Calculated properties

Compound, Space group, Case, Method, Remark, Total spin magnetic moment of the cell [Bohr magnetons], Maximum site-projected spin moment [Bohr magnetons]
MnNiP2S6, C2, "neutral S vacancy (site 2 of 3), 30-atom cell", rev-vdW-DF2, -, 8.999, 4.054
NbVO5, Cc, "neutral Nb vacancy, 28-atom cell", DFT-LDA, doubtful, 5, 1.112
Mg3Ti2O7, Cmc21, "V substituting for Ti, 12.5% V", DFT (PBEsol), -, 1.001, 0.873
Cr2O3, R-3c, "Zn substituting for Cr, 1 in 16", DFT (PBEsol), "doubtful: the moment doesn't fit the electron count, so bands are partly filled on this k-mesh", 2.296, 2.135
HfZrGeSnO8, I-4, "neutral interstitial hydrogen atom (H_i), 24-atom supercell", r2SCAN meta-GGA, -, 1, 0.554
InGa3N4, P3m1, "neutral N vacancy (site 3 of 4), 32-atom cell", DFT-LDA, doubtful, 0.146, 0.030
yttrium orthoaluminate (YAlO3), R32, "nitrogen replacing oxygen (N_O) (next to 2 Al and 2 Y), doped with 4.17% nitrogen", DFT (PBEsol), -, 1, 0.523
Cd2MgS3, P63mc, "indium replacing cadmium (In_Cd) (site 2 of 2), 1-in-12 replacement", DFT (PBE), "doubtful: the moment doesn't fit the electron count, so bands are partly filled on this k-mesh", 0.778, 0.140